{"formula": "fluorinated monoclinic HfO2(-111) with a surface F density of 18.3 × 10¹⁴ cm⁻²", "case": "F atom (bonded to Hf of the surface) of intact adsorbed ClF3, at a coverage of 0.76/nm²", "xc": "HSE06 ΔSCF on r²SCAN+rVV10 geometries", "remark": "its lab check passed, but had no case like this; the surface is metastable, as it has a lower form; partly dissociated, with a bond stretched by over 18%; a bond of the surface opens", "core-level F 1s binding energy (from the vacuum level of the adsorbate-free surface, calibrated to one measured line) [eV]": 691.61}
{"formula": "unsupported (0001) nanosheet of 6 cation layers taken from the wurtzite polymorph of GaN (P6_3mc)", "case": "2×2 slab, positive and negative faces covered with OH⁻ and H⁺, respectively, at 1 per 35 Å² each", "xc": "PBEsol on r²SCAN+rVV10 geometries", "remark": "not checked against measurements; unsure, as the film's gap is nearly or fully closed in r2SCAN+rVV10; without spin, though a triplet is lower in r2SCAN+rVV10; it may have no barrier to the lower form; sensitive to the arrangement of H; only metastable", "vacuum level at the polarization's positive face minus that at its negative face [eV]": -2.25}
{"formula": "titanium diboride (TiB2)", "sg": "P6/mmm, No. 191", "case": "Y impurity, chemical potentials bounded by the elemental phases or spontaneous vacancy formation, competing compounds not considered", "xc": "RPBE on r²SCAN geometries", "remark": "the same calculation in r2SCAN missed its lab check; may not be converged with the cell's size; this route is in doubt", "equilibrium activation energy of diffusion by Ti vacancies, from its most stable site (Ti-rich) [eV]": 10.59, "equilibrium activation energy of diffusion by Ti vacancies, from its most stable site (B-rich) [eV]": 7.48}
{"formula": "Br-covered Ru(10-10) at a coverage of 6.5 Br atoms/nm², starting from the clean surface", "case": "0.92 nm^2 surface supercell", "xc": "r²SCAN+rVV10", "remark": "r2SCAN+rVV10's magnetism here may be an artefact", "mean Bader charge before the modification (surface Ru bonded to 1 Br of the added atoms) [e]": -0.04, "mean Bader charge after the modification (surface Ru bonded to 1 Br of the added atoms) [e]": 0.12, "mean length of the intact back bonds to Ru before the modification (surface Ru bonded to 1 Br of the added atoms) [Å]": 2.635, "mean length of the intact back bonds to Ru after the modification (surface Ru bonded to 1 Br of the added atoms) [Å]": 2.636}
{"formula": "Si(100)-(2×1), with one Cl on each dimer atom", "case": "etch step F(g) → F (on its neighbour Si), with the surface's Si-Si (the named bond) parted (the first reaction of F• near the Si-Si dimer bond of (*Si)2(*SiCl)SiCl), 1.18 nm² cell", "xc": "rev-vdW-DF2//r²SCAN+rVV10", "remark": "r2SCAN+rVV10 missed its lab check on barriers; a barrierless path may exist; a lower path may exist; another bond may react more easily; its electronic state is in doubt; semilocal DFT tends to lower or remove radicals' barriers; the etchant has already bound at the start; the saddle may be that of another motion", "activation barrier (from the start of the path) [eV]": 0.21, "transition-state energy (relative to the separated reactants) [eV]": -2.86, "overall barrier (largest rise from any state to a later one) [eV]": 0.21}
{"formula": "amorphous InGaZnO4 (a-InGaZnO4)", "case": "O atom (bonded to 3 Ga; 2.99 Å from the defect) at an O vacancy with one H 4.2 Å away (charge -1; as H on metal; the missing O was bonded to 2 In, 1 Ga and 1 Zn; the metals nearest to the vacant site are In at 1.6 Å, In at 2.0 Å, Zn at 2.2 Å, Ga at 3.3 Å and Ga at 3.4 Å)", "xc": "r2SCAN", "remark": "not checked against measurements; a learned potential made the glass; metals trap two of the electrons, and in HSE06 such forms are almost never as stable as charge +1; without the cell's charged background, about 0.2 eV higher per unit of positive charge; with the core hole its sign may differ", "initial-state O 1s binding-energy shift (relative to its element's mean in the defect-free film) [eV]": 0.25, "initial-state O 1s binding-energy shift (relative to the same atom without the defect) [eV]": 0.20}
{"formula": "HfO2/SiO2/Si(001)", "case": "interstitial O (charge 0; 1.4 Å into the amorphous SiO2 from the Si/SiO2 interface at the channel's upper face; nearest its centre are O at 0.0 Å, Si at 1.6 Å and Si at 1.6 Å) in a stack", "xc": "PBEsol on HSE06 geometries", "remark": "atoms' shifts narrowly missed their lab check; one small model of the interface; atoms move off their sites", "initial-state Si 2p binding-energy shift caused by the defect (mean over 2 atoms 1.6 Å from the defect's centre) [eV]": -0.14, "initial-state O 1s binding-energy shift caused by the defect (one atom 2.6 Å from the defect's centre, the 3rd highest in value of 3 sorts there) [eV]": -0.23, "initial-state O 1s binding-energy shift caused by the defect (mean over 2 atoms 2.6 Å from the defect's centre, the 2nd highest in value of 3 sorts there) [eV]": -0.07, "initial-state O 1s binding-energy shift caused by the defect (one atom 2.6 Å from the defect's centre, the highest in value of 3 sorts there) [eV]": 0.01, "initial-state O 1s binding-energy shift caused by the defect (one atom 2.7 Å from the defect's centre) [eV]": -0.01, "initial-state O 1s binding-energy shift caused by the defect (one atom 3.3 Å from the defect's centre) [eV]": 0.04}
{"formula": "the reaction SiClF2* → SiF2* + Cl* on Si-terminated HfSi(210) (axes b < c < a)", "xc": "rev-vdW-DF2", "remark": "not checked against measurements", "reaction energy (each species adsorbed separately) [eV]": -0.05}
{"formula": "amorphous In-Ga-Zn oxide (In:Ga:Zn = 2:1:3)", "case": "O atom (bonded to 2 In and 2 Zn at 2.00 to 2.26 Å), defect-free, quenched sample 4", "xc": "HSE06 on r²SCAN geometries", "remark": "such values missed their lab check; a learned potential made the glass", "quadrupole coupling C_Q of ¹⁷O [MHz]": 2.45}
{"formula": "(111) face of bare iridium", "case": "ordered monolayer of the amine C18H39N (R-NH2 → RNH2*, R = octadecyl), 4.49 molecules/nm², 2 per cell", "xc": "r²SCAN+rVV10 on rev-vdW-DF2 geometries", "remark": "this kind of calculation missed its lab check; such changes were mostly too negative", "change in work function on coating [eV]": -3.49}
{"formula": "β-Ga2O3", "sg": "C2/m", "case": "Au on Ga's site, charge -1, spin 1/2, on the Ga site with 6 O at a mean 2.00 Å, about C1 symmetry, nucleus: Ga with 4 O at 1.80 to 1.86 Å, 3.38 Å from the atom with the most spin", "xc": "r²SCAN on HSE06 geometries", "remark": "the isotropic part lacks core polarization; in a test radical the isotropic part was over 25% off the all-electron value", "isotropic ⁶⁹Ga hyperfine coupling a [MHz]": 16.2, "axial ⁶⁹Ga hyperfine coupling b (A∥ = a + 2b) [MHz]": 2.19}
{"formula": "clean (110) surface of tungsten", "case": "surface W atom (bonded to H and 10 W, and to C of the adsorbate; level with the adsorbate-free surface's top heavy atom; one of 2 alike) beside intact adsorbed C2H4, at a coverage of 0.88/nm²", "xc": "RPBE ΔSCF on r²SCAN+rVV10 geometries", "remark": "its lab check passed, but had no case like this", "core-level W 4f7/2 binding energy (from the Fermi level, calibrated to one measured line) [eV]": 31.21, "core-level W 4f7/2 binding-energy shift (relative to the substrate's own line) [eV]": -0.18}
{"formula": "clean (110) surface of molybdenum", "case": "surface Mo atom (bonded to 10 Mo, and to Br of the adsorbate; level with the adsorbate-free surface's top heavy atom; one of 9 alike) beside reacted SiBr4 (split into BrSi (on Mo) and 3 × Br (on Mo)), at a coverage of 0.89/nm²", "xc": "r²SCAN on r²SCAN+rVV10 geometries", "remark": "other products may be lower", "Bader charge of Mo (ground state) [e]": 0.13, "Bader charge of Mo (with the core hole, counting its charge) [e]": -0.30}
{"formula": "reaction Rh(MeCp)(chd)* + O* → Rh(cyclo[C(CH2)CHCHCHCH])(chd)* + OH* on Rh(111) precovered with 7.6 O per nm²", "case": "1.57 nm² cell, chd: 1,3-cyclohexadiene", "xc": "rev-vdW-DF2", "remark": "this method missed its lab check on clean surfaces' barriers; includes a transfer of charge that depends on the cell, and is probably overstated; the layer has a lower arrangement that the search missed; the layer rearranges into a higher form than its reference, and a lower one may exist; the search may have missed a lower arrangement of the layer", "activation barrier from the separately adsorbed reactants [eV]": 1.09}
{"formula": "tantalum diboride (TaB2)", "sg": "P6/mmm, No. 191", "case": "one C atom captured by the Ta monovacancy", "xc": "PBEsol on rescaled r²SCAN geometries", "remark": "not checked against measurements; the real crystal is probably full of vacancies, unlike this ideal one", "log10 of the vacancies per host atom needed to trap half of the C (100 °C)": -18.0, "log10 of the vacancies per host atom needed to trap half of the C (400 °C)": -10.6, "log10 of the vacancies per host atom needed to trap half of the C (800 °C)": -7.1}
{"formula": "alpha-quartz SiO2", "sg": "P3221", "case": "Hf on Si's site next to a vacancy of O, charge +2, atom: Hf with 6 O at 1.88 to 2.59 Å, part of the defect", "xc": "r²SCAN ΔSCF", "remark": "such values missed their lab check, which had only other elements; an unsure alignment; the frozen core may make Hf's shifts 10 to 20% too large", "core-level Hf 4f binding-energy shift (relative to Hf on Si's site at charge 0) [eV]": 2.05, "initial-state part of the Hf 4f shift (relative to Hf on Si's site at charge 0) [eV]": 2.16}
{"formula": "titanium monosilicide (TiSi)", "sg": "Pnma, No. 62", "case": "one He atom captured by the Ti monovacancy, He adjacent to 7 Si and 6 Ti", "xc": "PBEsol on rescaled r²SCAN geometries", "remark": "not checked against measurements", "binding energy of interstitial He to the vacancy (positive if they attract, without zero-point energy) [eV]": 2.68, "binding energy of interstitial He to the vacancy (positive if they attract, with zero-point energy from r2SCAN) [eV]": 2.67}
{"formula": "one N atom on free-standing graphene with a divacancy", "xc": "rev-vdW-DF2 on r²SCAN+rVV10 geometries", "remark": "barely checked against measurements", "binding energy (at its deepest site, against the free atom, positive if bound) [eV]": 7.23, "energy relative to ½ N2 (at its deepest site) [eV]": -2.11, "energy relative to an adatom on the pristine sheet (at its deepest site) [eV]": -6.44}
{"formula": "a-In-Ga-O (cation ratio In:Ga = 2:1)", "case": "O atom (of those within 4 Å) whose 1s level changes most at interstitial H (charge -1)", "xc": "LAK ΔSCF on r²SCAN geometries", "remark": "not checked against measurements; a learned potential made the glass; without the cell's charged background, about 0.2 eV higher per unit of positive charge; some sites aren't minima in HSE06; some sites include a lasting rearrangement of the glass; most sites probably have a lower form", "core-level O 1s binding-energy shift (relative to its element's mean in the defect-free film, mean over the 6 sites where it's bonded to 3 In and 1 Ga) [eV]": -0.15, "core-level O 1s binding-energy shift (relative to its element's mean in the defect-free film, mean over the 4 sites where it's bonded to 4 In) [eV]": -0.36}
{"formula": "bare Co(0001)", "case": "surface Co atom (bonded to 9 Co, and to W of the adsorbate; 0.1 Å below the adsorbate-free surface's top heavy atom) beside intact adsorbed WCl5, coverage 1.19 per nm²", "xc": "RPBE ΔSCF on r²SCAN+rVV10 geometries", "remark": "its lab check passed, but had no case like this; its calibration, in a metal, may not carry over; about the mean of a spin-split line", "core-level Co 2p3/2 binding energy (from the Fermi level, calibrated to one measured line) [eV]": 778.30}
{"formula": "(100)-oriented β-ZrF4 surface", "case": "reaction Zr* + 4 F* + 4 iPrOH(g) → Zr vacancy + Zr(OiPr)4(g) + 4 HF(g) at a top Zr atom (originally bonded to 6 F), 1.54 nm^2 surface supercell", "xc": "r²SCAN+rVV10", "remark": "this method missed its lab check on which materials etch", "overall reaction energy per atom removed [eV]": 5.29}
{"formula": "NH3* → NH2* + H* on Al/Ni-terminated NiAl(110) with 6.4 preadsorbed NH per nm²", "case": "cell cross-section 0.94 nm^2", "xc": "harmonic transition-state theory on RPBE//rev-vdW-DF2", "remark": "the surface itself rearranges", "log10 of the forward rate constant in s⁻¹ (200 °C)": 2.9, "log10 of the forward rate constant in s⁻¹ (300 °C)": 4.6, "log10 of the forward rate constant in s⁻¹ (400 °C)": 5.8}
{"formula": "trimolybdenum silicide (Mo3Si)", "sg": "Pm-3n, No. 223", "case": "vacancy-mediated migration of Ta, replacing molybdenum, with a molybdenum-site vacancy as its partner", "xc": "PBEsol on r²SCAN geometries", "remark": "not checked against measurements", "solute-vacancy binding energy (positive if they attract) [eV]": 0.15}
{"formula": "amorphous In-Ga-Zn oxide (In:Ga:Zn = 3:2:1)", "case": "In atom (bonded to 6 O at 2.06 to 2.32 Å), defect-free, quenched sample 7", "xc": "HSE06 on r²SCAN geometries", "remark": "such values missed their lab check, which had only other elements; a learned potential made the glass", "quadrupole coupling C_Q of ¹¹⁵In [MHz]": 236}